First-principles data

We ran WC on K2BrI (P4/mmm) and found that its formation energy from the elements is -1.82 eV/atom.
We ran PET-OMat-S (machine-learned potential) on WTiN2 (P-3m1) and found that its formation energy from the elements is -0.93 eV/atom.
We ran rev-vdW-DF2 on ZrSn3S8 (C2/m) and found that its formation energy from the elements is -0.78 eV/atom.
When Ga2AlSbAs2 (I-4m2) is calculated with r²SCAN+D3(BJ) (remark: doubtful: it includes the strain energy of another functional's geometry), the formation energy from the elements is -0.39 eV/atom.
When Sr2CuO2I2 (I4/mmm) is calculated with MACE-MPA-0 (machine-learned potential) (remark: doubtful: it includes the strain energy of another functional's geometry), the formation energy from the elements is -1.87 eV/atom.
We ran DFT (PBE) on Ba2ZnPBi (Ima2) and found that its formation energy from the elements is -0.81 eV/atom.
We ran PBE+D3 on a nanosheet of ordered InSe0.5S0.5 (R3m) (1-layer-thick film) (remark: doubtful: it includes the strain energy of another functional's geometry) and found that its formation energy from the elements is -0.52 eV/atom.
We ran r2SCAN meta-GGA on ordered Hf0.5Ti0.5NbO4 (Cm) and found that its formation energy from the elements is -3.12 eV/atom.